DFT results

Crystal & Space group & Method & Remark & Highest optical phonon frequency at Γ [cm-1] \\
\hline
Cd1 Cs1 Sc1 Te3 & Cmcm, #63 & r2SCAN+rVV10 & without LO-TO splitting & 219 \\